Crystal & System & Functional & Remark & Quadrupole coupling C_Q of ¹⁷O [MHz] \\
\hline
InGaZnO₄ in the amorphous phase & O atom (bonded to 1 In and 2 Ga; to 1 In, 2 Ga and 1 Zn without the defect; 2.85 Å from the defect) at an O vacancy holding one H (charge -1; as H on metal; the missing O was bonded to 1 In, 1 Ga and 2 Zn; nearest metals Ga at 2.0 Å, In at 2.1 Å, Zn at 2.3 Å, Zn at 2.4 Å and In at 3.6 Å) & HSE06 on r2SCAN geometries & such values missed their lab check; a learned potential made the glass; it may ionize in a larger cell; metals trap two of the electrons, and in HSE06 such forms are almost never as stable as charge +1 & 5.39 \\